Simulation summary

[r²SCAN+rVV10] amino-functionalized HfO₂(001) (monoclinic phase, μ-NH₂ coverage 3.8/nm², μ-OH coverage 3.8/nm²), reaction O-H* + MoO2Cl2 → O-MoO2Cl* + HCl, cell footprint 1.06 nm² (remark: the saddle may be that of another motion; the slab has a lower form): H–Cl separation at the saddle point for the bond that forms = 4.25 angstrom, Mo–O separation at the saddle point for the bond that forms = 3.86 angstrom, d_TS(O–H) of the bond cleaved in the reaction = 1.00 angstrom, lower bound for the imaginary normal-mode frequency of the first-order saddle point = 15 1/cm
[transition-state theory on r²SCAN+rVV10] bare TiN(100) slab, H2O adsorbed on a full inhibitor layer of butanal (bound by butanal → C4H7O* + ½ H2; 5.6 per nm²), cell footprint 1.78 nm² (remark: this method missed its lab check on layers' densities and losses; includes a rearrangement of the surface): Arrhenius E_a for molecular desorption at 250 °C = 1.00 eV, log10 of the pre-exponential for desorption of the adsorbed molecule without reaction, in s⁻¹, at 250 °C = 17.0, log10 k_des (k_des in s⁻¹) for desorption of the intact molecule at 150 °C = 5.0, log10 k_des (k_des in s⁻¹) for desorption of the intact molecule at 250 °C = 7.3, log10 k_des (k_des in s⁻¹) for desorption of the intact molecule at 350 °C = 8.9, log10 k_des (k_des in s⁻¹) for desorption of the intact molecule at 450 °C = 10.0
[transition-state theory on HSE06-D3(BJ)//r²SCAN+rVV10] amorphous SiO₂ with 4.1×10¹⁴ OH/cm², reaction O-H* + Cu(hfac)2 → O-Cu(hfac)* + Hhfac (Cu(hfac)2 = bis(hexafluoroacetylacetonato)copper), supercell area 2.90 nm², p_gas = 10 Pa (remark: r2SCAN+rVV10 missed its lab check on sticking probabilities; one patch of a glass that a learned potential made; the slab has a lower form): Arrhenius activation energy at 250 °C, relative to the adsorbed state = 0.79 eV, log10 of the surface reaction rate constant relative to the adsorbed state, k in s⁻¹, T = 250 °C = 4.3, decadic logarithm of the reaction probability per incident molecule at 250 °C = -3.3
[transition-state theory on r²SCAN+rVV10] bare W(110) slab, (diisopropylamino)silane adsorbed on a full inhibitor layer of butanethiol (bound by BuSH → C4H9S* + ½ H2; 6.1 per nm²), supercell area 1.48 nm², p_gas = 10 Pa (remark: not checked against measurements; with estimated vibrations): log10 of the equilibrium site occupancy (fraction of sites) by the intact molecule at 250 °C, neglecting reactions = -10.9
[ωB97M-V//r²SCAN+rVV10] Si(100)-(2×1), with one NH2 and one H on each dimer, and every NH2 on the same side of the row, Mo(CO)6 adsorbed, 1.18 nm² cell (remark: not checked against measurements): molecular ΔE_ads (negative for binding) = -0.59 eV
[optB88-vdW//r²SCAN+rVV10] bare Cu(111) slab, bis(cyclopentadienyl)dimethylhafnium adsorbed on a full inhibitor layer of aniline (bound by aniline → C6H6N* + ½ H2; 5.4 per nm²), less one molecule per cell,, cell footprint 1.48 nm² (remark: not checked against measurements): molecular ΔE_ads (negative for binding) = -0.75 eV
[transition-state theory on optB88-vdW//r²SCAN+rVV10] Ru(0001) surface with a full monolayer of hydrogen adsorbed at fcc sites, MoOCl4 adsorbed, cell footprint 1.01 nm² (remark: not checked against measurements; another reaction may be faster; crowded by its periodic images; the adsorbed molecule is an ion): Arrhenius E_a for molecular desorption at 250 °C = 0.87 eV, log10 k_des (k_des in s⁻¹) for desorption of the intact molecule at 150 °C = 6.0, log10 k_des (k_des in s⁻¹) for desorption of the intact molecule at 250 °C = 8.0, log10 k_des (k_des in s⁻¹) for desorption of the intact molecule at 350 °C = 9.3, log10 k_des (k_des in s⁻¹) for desorption of the intact molecule at 450 °C = 10.2